1. intermetallic IrPtBe2 [Fm-3m]: PBE magnetic moment per atom 0.00 μB per atom
2. ordered NbSe0.5S1.5 [Pm]: r2SCAN+rVV10 magnetic moment per atom 0.00 μB per atom